## O7 Sr1 Ti3 (#11)
rigid-ion Morse (force field) results
volume: 12.7 Å^3/atom

## Bi1 Gd2 O2 (#139)
DFT-PBEsol results
density of states N(E) averaged over approximately E_F ± 0.2 eV: 0.139 states/eV per atom
spin polarization near E_F: -10.22 %
largest atomic spin magnetic moment: 6.768 μ_B

## C10H14O4Pt (#2), (001) in-plane biaxial strain of -1.6%
DD-RSH-CAM results
computed min. direct gap: 5.569 eV

## As1 B1 In3 P3 (#156)
LDA+SOC results
density of states N(E) averaged over approximately E_F ± 0.2 eV: 0.056 states/eV per atom

## FeCu7 (Fm-3m)
MACE-MPA-0 (machine-learned potential) results
Hill shear modulus: 45.27 GPa
isotropic Young's modulus in the Voigt–Reuss–Hill (VRH) scheme: 121.9 GPa
C11: 158.7 GPa
C12: 119.5 GPa
C44: 78.50 GPa
ν_VRH: 0.347

## O (#136), under 1.5 GPa
rVV10 results
CBM effective mass: 1.37 mₑ

## Au2 Bi1 K4 P1 (#38), uniaxial strain ∥ [100]: +1%
DD-r2SCANH results
computed min. direct gap: 1.859 eV

## Br4 Cl2 Ru1 Tl2 (#12), (010) in-plane biaxial strain of -2.25%
DFT-r2SCAN results
a-axis lattice constant: 11.69 angstrom
lattice parameter b: 7.611 angstrom
lattice parameter c: 7.378 angstrom
theoretical density: 5.825 g/cc
nearest-neighbor distance averaged over all atoms: 2.620 angstrom
distance from ruthenium to the closest atom in its first coordination shell: 2.290 angstrom